Within revTPSS, PbCaSn2O6 (P4/mmm) (remark: doubtful: it includes the strain energy of another functional's geometry) is found to have an enthalpy of formation of -1.77 eV atom⁻¹.
Within PBE+D3(BJ), BaCaH4 (Pmn21) is found to have an enthalpy of formation of -0.57 eV atom⁻¹.
ordered Sn0.2Si0.8 (R3m) was studied in PET-OMat-S (machine-learned potential), where its enthalpy of formation equals 0.13 eV atom⁻¹.
Within GGA-PBEsol, MoRu2IrO8 (Pmmm) (remark: doubtful: it includes the strain energy of another functional's geometry) is found to have an enthalpy of formation of -1.25 eV atom⁻¹.
Within LDA, ReMoO6 (P4mm) (remark: doubtful: it includes the strain energy of another functional's geometry) is found to have an enthalpy of formation of -2.17 eV atom⁻¹.
Within GGA-PBEsol, cadmium chromium sulfide thiospinel (moments aligned ferromagnetically) (remark: doubtful: it includes the strain energy of another functional's geometry) is found to have an enthalpy of formation of -0.72 eV atom⁻¹.
Cd2Cl3Ge2N3 (R3) was studied in SevenNet-0 (machine-learned potential), where its enthalpy of formation equals -0.21 eV atom⁻¹.
Within LDA, Bi6NaY (P4/mmm) is found to have an enthalpy of formation of -0.29 eV atom⁻¹.
Within GGA-PBE, MoWS6 (P4mm) is found to have an enthalpy of formation of -0.10 eV atom⁻¹.
Within PET-MAD-S 1.6 (machine-learned potential), AlN7Sc3Y3 (Cm) is found to have an enthalpy of formation of -1.91 eV atom⁻¹.
As7Co9Mg5 (P-6) was studied in r²SCAN (remark: doubtful: it includes the strain energy of another functional's geometry), where its enthalpy of formation equals -0.27 eV atom⁻¹.
ordered Ta0.25Nb0.75Co3 (Pmm2) was studied in GGA-PBE (remark: doubtful: it includes the strain energy of another functional's geometry), where its enthalpy of formation equals -0.13 eV atom⁻¹.
Within PET-OMAD-S (machine-learned potential), Au3Ga3Sn2 (Pmm2) is found to have an enthalpy of formation of -0.03 eV atom⁻¹.
cinnabar-phase mercury selenide (P3_121) was studied in r²SCAN (remark: doubtful: it includes the strain energy of another functional's geometry), where its enthalpy of formation equals -0.10 eV atom⁻¹. In the lab, HgSe (sphalerite, F-43m) shows a formation enthalpy of -58.6 kJ/mol.
Within GGA-PBE, Zn6S5Se (P3m1) is found to have an enthalpy of formation of -0.79 eV atom⁻¹.
AuC4Co (R-3m) was studied in LDA (remark: doubtful: it includes the strain energy of another functional's geometry), where its enthalpy of formation equals 2.16 eV atom⁻¹.
Within PBE+U, MnO6SeSr2 (C2/m) is found to have an enthalpy of formation of -2.29 eV atom⁻¹.
Within GGA-PBEsol, ordered KTa0.5Nb0.5O3 (R3m) is found to have an enthalpy of formation of -2.64 eV atom⁻¹.
SnGe5C2 (P3m1) was studied in optB86b-vdW (remark: doubtful: it includes the strain energy of another functional's geometry), where its enthalpy of formation equals 0.41 eV atom⁻¹.
Within GGA-PBEsol, Ba2LaTaO6 (C2/m) is found to have an enthalpy of formation of -3.18 eV atom⁻¹.
Sn4S5Se3 (Pm) was studied in PBE+D3(BJ), where its enthalpy of formation equals -0.47 eV atom⁻¹.
Within r²SCAN, CN5TaV5 (P3m1) is found to have an enthalpy of formation of -1.02 eV atom⁻¹.
A sheet of HfPbPBr was studied in SevenNet-l3i5 (machine-learned potential) (remark: doubtful: it relaxed to a cell whose proportions differ from the given one's by over 8%), where its enthalpy of formation equals -0.74 eV atom⁻¹.
CaCd2 (I4/mmm) was studied in MS2, where its enthalpy of formation equals -0.24 eV atom⁻¹.
ordered Sn1.5Si3.5C (P3m1) was studied in r²SCAN (remark: doubtful: it includes the strain energy of another functional's geometry), where its enthalpy of formation equals 0.82 eV atom⁻¹.
Within rev-vdW-DF2, ordered InP0.5Sb0.5 (R-3m) (remark: doubtful: it includes the strain energy of another functional's geometry) is found to have an enthalpy of formation of 0.00 eV atom⁻¹.
antimony trisulfide (R-3m) was studied in PBE+D3(BJ), where its enthalpy of formation equals -0.34 eV atom⁻¹. In experiments on Sb2S3 (phase not stated), the formation enthalpy is -33.9 kcal/mol (lilac form; from rhombic S).
ordered W0.5Mo0.5O3 (P42_12) was studied in GGA-PBE (remark: doubtful: it includes the strain energy of another functional's geometry), where its enthalpy of formation equals -2.08 eV atom⁻¹.
F8Na3Ti (Cmcm) was studied in SevenNet-l3i5+D3(BJ) (machine-learned potential), where its enthalpy of formation equals -2.90 eV atom⁻¹.
Ag2BrPPb (Cmmm) was studied in PW91 (remark: doubtful: it includes the strain energy of another functional's geometry), where its enthalpy of formation equals 0.05 eV atom⁻¹.
HfO8Ta3 (P4/mmm) was studied in SevenNet-0 (machine-learned potential), where its enthalpy of formation equals -2.67 eV atom⁻¹.
Al2As3Ga (Cc) was studied in GGA-PBE (remark: doubtful: it includes the strain energy of another functional's geometry), where its enthalpy of formation equals -0.43 eV atom⁻¹.